Computed values

r2SCAN on r2SCAN+rVV10 geometries run on clean Ru(0001) surface, surface Ru atom (bonded to 9 Ru, and to W of the adsorbate; level with the adsorbate-free surface's top heavy atom) beside the adsorbed product of the step W(CO)6 → W(CO)5* + CO*, coverage 0.99 per nm² (remark: the product may have lower forms) finished: Bader charge of Ru (ground state) = -0.01 e, Bader charge of Ru (with the core hole, counting its charge) = -0.28 e